With HSE06, we obtain for a neutral Cs vacancy in CsICl6 (space group R-3m) (32-atom cell, from the pure elements) (remark: doubtful: it includes the strain energy of another functional's geometry) a defect formation enthalpy ΔHf of 5.70 eV.